With RPBE, we obtain for the Cu(111)/Si-terminated 3C-SiC(111) coincidence interface containing Au (area per solute 0.72 nm², supercell with 13:9 surface cells, rotation angle 13.9°, in-plane strains in SiC of -1.4% and -1.4%) (remark: the same calculation in r2SCAN missed its lab check; an idealized interface, with no sites tried inside the SiC; the conductor would break within itself first; includes a transfer of charge that parted faces wouldn't have) a ΔW_sep per solute atom (Rice-Wang), solute on the SiC fracture surface, negative for embrittlement of -0.41 eV.

With RPBE, we obtain for S at the coincidence interface of Ir(111) with N-terminated wurtzite AlN(000-1) (one solute atom per 0.77 nm², matched at 4:3 surface cells, rotated by 30°, AlN strained by 1% and 1%) (remark: the same calculation in r2SCAN missed its lab check; an idealized interface, with no sites tried inside the AlN; the fracture surfaces are metastable; includes a transfer of charge that parted faces wouldn't have) a ΔW_sep per solute atom (Rice-Wang), solute on the AlN fracture surface, negative for embrittlement of -1.67 eV.

With RPBE, we obtain for Cl-for-Cu substitution at the coincidence-site-lattice interface of θ-CuAl₂(001) (Al-terminated) and TaN(0001) (WC-type, Ta-terminated) (area per solute 1.08 nm², supercell with 3:15 surface cells, rotation angle 15°, in-plane strains in TaN of 0.1% and -3.7%) (remark: the same calculation in r2SCAN missed its lab check; an idealized interface, with no sites tried inside the TaN; a lower, rearranged form isn't counted; may depend strongly on the coverage; the conductor would break within itself first; the fracture surfaces are metastable) a ΔW_sep per solute atom (Rice-Wang), solute on the CuAl₂ fracture surface, negative for embrittlement of -1.87 eV.

With DFT (r2SCAN), we obtain for In at the Σ13 (510)[001] symmetric tilt grain boundary in fcc Cu (areal solute density 1/0.98 nm⁻²) (remark: only its sign was checked against measurements) a solute-induced change in the work of separation per solute atom in the Rice-Wang model, lowest-energy site on either fracture surface (negative = embrittling) of -0.14 eV and a work of separation with solute minus that without, per area (solute at the most stable site of either fracture surface) of -0.02 J m⁻².

With DFT (r2SCAN), we obtain for Cl at the fcc Au Σ5 (210)[001] symmetric tilt GB (areal solute density 1/0.76 nm⁻²) (remark: only its sign was checked against measurements) a Rice-Wang change in work of separation per solute atom, solute left in its as-cleaved position (negative if embrittling) of -1.28 eV and a Δ(2γ_int), solute left at its as-cleaved site of -0.27 J m⁻².

Calculations on Co on the Mo site at the coincidence interface between tetragonal MoSi₂(110) and Ti-terminated TiN(111) (area per solute 0.71 nm², supercell with 4:9 surface cells, rotation angle 0.1°, in-plane strains in TiN of 0.9% and 0.6%) with DFT (r2SCAN) (remark: this method missed its lab check; an idealized interface, with no sites tried inside the TiN; the conductor would break within itself first) yield a ΔW_sep per solute atom (Rice-Wang), solute on the MoSi₂ fracture surface, negative for embrittlement of -0.54 eV and a solute-induced change in the work of separation per unit area, with the solute left on the MoSi₂ fracture surface of -0.12 J m⁻².

Calculations on Y at the Σ5 (001) twist grain boundary in bcc Mo (one solute atom per 0.99 nm²) with DFT (r2SCAN) (remark: only its sign was checked against measurements) yield a Rice-Wang change in work of separation per solute atom, solute left in its as-cleaved position (negative if embrittling) of -1.98 eV and a Δ(2γ_int), solute left at its as-cleaved site of -0.32 J m⁻².

With DFT (r2SCAN), we obtain for C replacing Si at the coincidence-site interface joining the (001) face of B20 CoSi to the (110) face of body-centred cubic Ta (solute coverage 1 atom per 1.15 nm², 6:15 coincidence cell, 1° rotation, Ta strained 2.7% and -3.2%) (remark: this method missed its lab check; an idealized interface, with no sites tried inside the Ta; r2SCAN probably overstates its magnetism; a lower structure may exist; a lower, rearranged form isn't counted; may not be fully relaxed; the host has moments that may be an artifact; the interface was relaxed in a higher electronic state; the conductor would break within itself first) a change in ideal work of separation per segregant atom, Rice-Wang thermodynamic model, segregant on the Ta fracture surface (negative if embrittling) of -0.36 eV and a change in work of separation per unit area (solute on the Ta fracture surface) of -0.05 J m⁻².

Calculations on W-segregated Rh(111)/TiN(001) coincidence interface (area per solute 1.00 nm², supercell with 16:11 surface cells, rotation angle 4.3°, in-plane strains in TiN of 2.4% and -0.8%) with DFT (r2SCAN) (remark: this method missed its lab check; an idealized interface, with no sites tried inside the TiN; the host has moments that may be an artifact) yield a ΔW_sep per solute atom (Rice-Wang), solute on the TiN fracture surface, negative for embrittlement of 6.45 eV and a solute-induced change in the work of separation per unit area, with the solute left on the TiN fracture surface of 1.03 J m⁻².

Calculations on Re at the W Σ3 (111) symmetric tilt GB with [11̄0] tilt axis (bcc) (areal solute density 1/0.70 nm⁻²) with DFT (PBEsol) (remark: only its sign in r2SCAN was checked against measurements) yield a solute-induced change in the work of separation per solute atom in the Rice-Wang model, lowest-energy site on either fracture surface (negative = embrittling) of 0.17 eV.

With DFT (r2SCAN), we obtain for C54 TiSi₂ with Zn substituted on Si sites at the (011) twin boundary (Γ = 1/1.13 atoms/nm², orthorhombic axes labelled so that a < b < c) (remark: not checked against measurements; the fracture surfaces are metastable) a solute-induced change in the work of separation per solute atom in the Rice-Wang model, lowest-energy site on either fracture surface (negative = embrittling) of -0.92 eV, a work of separation with solute minus that without, per area (solute at the most stable site of either fracture surface) of -0.13 J m⁻² and an energy to transfer the solute from a substitutional site in bulk TiSi₂ to its most stable site on either fracture surface of -1.12 eV.

Calculations on Co replacing Ru at the coincidence heterointerface of RuAl(110) and the N-terminated (111) face of TiN (area per solute 1.64 nm², supercell with 13:21 surface cells, rotation angle 11.3°, in-plane strains in TiN of 1.7% and -1.2%) with RPBE (remark: the same calculation in r2SCAN missed its lab check; an idealized interface, with no sites tried inside the TiN) yield a ΔW_sep per solute atom (Rice-Wang), solute on the TiN fracture surface, negative for embrittlement of 0.62 eV.

With DFT (r2SCAN), we obtain for gallium at the (112̄1)[11̄00] symmetric tilt grain boundary in hcp ruthenium (areal solute density 1/0.84 nm⁻²) (remark: only its sign was checked against measurements; the host has moments that may be an artifact) a Rice-Wang change in work of separation per solute atom, solute left in its as-cleaved position (negative if embrittling) of -1.38 eV and a Δ(2γ_int), solute left at its as-cleaved site of -0.26 J m⁻².

Calculations on Mg at the Σ13 (510)[001] symmetric tilt grain boundary in fcc Al (areal solute density 1/1.22 nm⁻²) with DFT (PBEsol) (remark: only its sign in r2SCAN was checked against measurements) yield a Rice-Wang change in work of separation per solute atom, solute left in its as-cleaved position (negative if embrittling) of 0.23 eV.

With rev-vdW-DF2, we obtain for the Ti→Co substitution at the coincident-site-lattice interface of C54 TiSi₂(001) and two-layer graphene (0.59 nm² of interface per solute atom, supercell of 1:4 surface unit cells, rotated 0.1°, graphene strain -2.8% and -3.4%, cell setting with a shortest and c longest) (remark: the same calculation in r2SCAN missed its lab check; an idealized interface, with no sites tried inside the graphene; the fracture surfaces are metastable) a ΔW_sep per solute atom (Rice-Wang), solute on the TiSi₂ fracture surface, negative for embrittlement of -0.33 eV.

With DFT (r2SCAN), we obtain for Pd at the Ta-terminated Cu(111)/B1-TaN(111) coincidence interface (area per solute 0.72 nm², supercell with 13:9 surface cells, rotation angle 13.9°, in-plane strains in TaN of -2.3% and -2.3%) (remark: this method missed its lab check; an idealized interface, with no sites tried inside the TaN; the partner has distorted; the conductor would break within itself first) a change in ideal work of separation per segregant atom, Rice-Wang thermodynamic model, segregant on the Cu fracture surface (negative if embrittling) of -0.11 eV and a change in work of separation per unit area (solute on the Cu fracture surface) of -0.02 J m⁻².